formula & case & method & magnetic moment within the Si(OH)'s atomic spheres (at 58.25 fs) [μB] & magnetic moment within the Si(OH)'s atomic spheres (at 71.58 fs) [μB] & magnetic moment within the Si(OH)'s atomic spheres (at 86.33 fs) [μB] \\
\hline
α-cristobalite SiO2(101) with 4.9 single silanols per nm² & recoil ejection of Si(OH) from the surface, kick along the outward normal to the group Si(OH) as a whole, which has 3 Si-O bonds to the surface and whose Si lies 1.59 Å below the highest atom, 1.63 nm² cell at 0 K, one trajectory after a recoil of 25.19 eV & r²SCAN molecular dynamics & 0.00 & 0.03 & 0.18 \\